Calculated properties

Compound	Space group	Theory	Result	measured
orthorhombic Li2V(PO4)F2	No. 62	r2SCAN+U	volumetric mass density 3.22 g/cm^3; E_compound − E_competing phases 17 meV/atom	-
orthorhombic Y3Si	No. 63	r2SCAN	volumetric mass density 4.33 g/cm^3; cohesive energy (E_coh) 4.75 eV/atom; Fermi-level density of states 0.57 per eV per atom	-
tetragonal LiMnP	No. 129	r2SCAN	volumetric mass density 3.14 g/cm^3; E_compound − E_competing phases -40 meV/atom; cohesive energy (E_coh) 3.50 eV/atom	density 3.05 g/cm³ (LiMnP type, measured density)
trigonal Al6B	No. 164	r2SCAN	volumetric mass density 2.77 g/cm^3; E_compound − E_competing phases 224 meV/atom; cohesive energy (E_coh) 3.75 eV/atom; Fermi-level density of states 0.36 per eV per atom	-